First-principles data

indium gallium oxide InGa₃O₆ (R3), (0001)-plane biaxial strain: -1% / PBEsol / unit-cell parameter a 5.083 Å / lattice constant c 13.82 Å / volumetric mass density 6.767 g/cc / average nearest-neighbor distance 1.946 Å / shortest Ga–neighbor distance in the first coordination shell 1.920 Å / maximum first-shell bond length around gallium 2.100 Å